In the lab, Fe2TiO4 (Fd-3m) shows a band gap of 2.12 eV. With r²SCAN+U, we obtain for Fe2TiO4 [C2/c] a theoretical band gap of 0.77 eV.
With r²SCAN+rVV10, we obtain for C20H22F4O6S2 [C2] a C 2p electron count per atom (filled states) of 2.8, an occupied C 2p band centre relative to the VBM of -4.29 eV, a H 1s electron count per atom (filled states) of 0.7, an occupied H 1s band centre relative to the VBM of -4.83 eV, an O 2p electron count per atom (filled states) of 4.7 and an occupied O 2p band centre relative to the VBM of -3.21 eV.